{"compound": "AgAu14Bi", "space_group": "P4/mmm", "method": "r2SCAN", "ΔE_f [eV atom⁻¹]": 0.03}
{"compound": "SrTlTeI", "space_group": "R3m, #160", "method": "r²SCAN+rVV10", "ΔE_f [eV atom⁻¹]": -1.35}